First-principles data

## wurtzite AlN in P63mc, Si on Al's site next to Y on Al's site, charge +1, C1 symmetry
r²SCAN results
mean Si–N distance (defect Si to 4 N neighbours): 1.767 Å
net spin magnetic moment: 0 μB